Calculated properties

At the r2SCAN level, InGaZnO₄:H (R3m, 6.25% substitution on the O site, [H] = 3.1×10²¹ cm⁻³) (crystal with Ga and Zn in separate layers, periodic array of neutral dopants, site beside 1 Ga and 3 Zn, at the undoped r2SCAN lattice) (remark: not checked against measurements) shows a mean linear lattice strain if the cell were freed of 0.302 %, a lattice strain along c if the cell were freed of 1.054 %, a lattice strain perpendicular to c if the cell were freed of -0.074 %, a linear lattice strain per dopant density of 0.98 Å³ and a calculated change in the band gap from the dopants' lattice strain alone of -0.054 eV.
At the r2SCAN level, crystalline germanium (Fd-3m) with 2.0×10²⁰ cm⁻³ of silicon impurities occupying 0.463% of the lattice sites (periodic array of neutral dopants, at the undoped r2SCAN lattice) shows a mean linear lattice strain if the cell were freed of -0.022 % and a linear lattice strain per dopant density of -1.07 Å³.